DFT results

Task: estimate the PBEsol result for Mg3PdAu8 in P-4m2, No. 115 (at the lattice parameters of Mg3PdCu8).
Answer: mean nearest-neighbor separation 2.541 angstrom and mean first-shell distance ⟨R⟩ for the Au site 2.558 angstrom

Q: What does PBE give for Nb2C (niobium hemicarbide) in P-3m1, No. 164 (+2.4% (0001) biaxial strain)?
A: The average volume per atom is 14.7 Å³ per atom.

Task: estimate the Tersoff (force field) result for GeSi15 in Amm2, No. 38 (+1.5% (010) biaxial strain).
Answer: average volume per atom 20.6 Å³ per atom

Task: estimate the rev-vdW-DF2 result for W2Mo2SeTe7 in Pm, No. 6.
Answer: average volume per atom 24.8 Å³ per atom

Q: What does PET-OMAD-S (machine-learned potential) give for AlScGaN3 in I4mm, No. 107?
A: The bulk modulus B0 is 213 GPa.

Task: estimate the HSE06@PBE result for SiGe3O8 in P3m1, No. 156.
Answer: calculated minimum direct energy gap 4.761 eV

Q: What does r2SCAN give for LaTaO4 in Cmc21?
A: The calculated minimum direct energy gap is 3.934 eV.

Task: estimate the r2SCAN result for TiMoC in R3m, No. 160.
Answer: density of states within about 0.2 eV of the Fermi energy 0.683 states/eV per atom and mean magnitude of the group velocity on the Fermi surface 2.632 10⁵ m/s